DFT results

MACE-MPA-0 (machine-learned potential) gives cubic Sr<sub>7</sub>CaTi<sub>8</sub>O<sub>24</sub> (Pm-3m) a formation energy of -3.29 eV per atom.

DFT (PBE) gives rhombohedral KBiTe<sub>2</sub> (R-3m) a lowest q = 0 optical phonon frequency ν<sub>opt</sub> (minus sign if imaginary) of 62.31 1/cm.

DFT (PBE) predicts that NdFe2Sb2 (I4/mmm) has a formation energy of -0.28 eV per atom.

DFT (PBEsol) predicts that PdNi6Cu2Sn3 (P-3m1) (at 4.5 GPa) has a N(E) within ~0.4 eV of E<sub>F</sub> of 0.545 states/eV per atom.

EAM (force field) predicts that monoclinic PtCuAl<sub>2</sub> (P2/m) (+3% biaxial strain in the (001) plane, other dimensions held) (remark: doubtful: it relaxed to a cell whose proportions differ from the given one's by over 8%) has an E(ε) − E(0) of 25.01 meV/atom and an average in-plane normal stress (+ tensile, − compressive) of 8.379 GPa.

r2SCAN meta-GGA predicts that Na2MgCd (P63/mmc) (+3% uniaxial strain along [1-100]) has a N(E) within ~0.2 eV of E<sub>F</sub> of 0.478 states/eV per atom.

DFT (PBEsol) predicts that cubic ScCd (Pm-3m) (on the lattice of ScAg) has a second-order elastic constant C<sub>44</sub> of 81.24 GPa and a Poisson's ratio (Hill) of 0.328.

SevenNet-0 (machine-learned potential) gives tetragonal PbAl<sub>2</sub>ZrO<sub>6</sub> (I-42m) a volume per atom of 10.6 Å3/atom.

PET-OMat-S (machine-learned potential) predicts that orthorhombic Fe<sub>3</sub>Co<sub>2</sub>Pd (Cmmm) has a volume per atom of 12.4 Å3/atom.

HSE06 hybrid DFT gives tetragonal Ca<sub>6</sub>SnGeO<sub>2</sub> (P4/mmm) a calculated band gap of 0.41 eV.

DFT (PBEsol) gives trigonal YGaN<sub>2</sub> (P3m1) (-1.2% biaxial strain in the (0001) plane) an E(ε) − E(0) of 2.103 meV/atom and an average in-plane normal stress (+ tensile, − compressive) of -1.967 GPa.

r2SCAN meta-GGA gives orthorhombic ordered Ge<sub>1.5</sub>Si<sub>1.5</sub>N<sub>4</sub> (Imm2) (+2.25% biaxial strain in the (100) plane) a calculated smallest direct gap of 2.631 eV.